Zn on the C site (Zn(C)) in 4H-CSi (4H polytype, carbon h site, -1 charge state with 1 unpaired spin, defect density 1e20 cm⁻³, without electron-phonon scattering) was studied in HSE06 (partly with r2SCAN force constants) + T-matrix and Boltzmann transport (remark: the same calculation in r2SCAN missed its lab check on dopants that give free carriers; the defect's scattering is probably a little low; leaves out scattering by the defect's spin or reorientation; rough, as its electronic state depends on the k-points), where its lattice thermal conductivity perpendicular to the c axis at 300 K equals 98.2 W/m-K and its phonon thermal conductivity parallel to the c-axis at T = 300 K equals 104 W/m-K.